amorphous InGaZnO4 (cooled at 3 K/ps), O atom (neighbours Ga at 1.81 Å (which has 4 O), Ga at 1.89 Å (4 O), In at 2.15 Å (6 O)), defect-free, quenched sample 5 by LAK ΔSCF on r2SCAN geometries (remark: not checked against measurements; a learned potential made the glass) => O 1s XPS binding energy shift vs. the mean over O atoms in the defect-free film 0.42 eV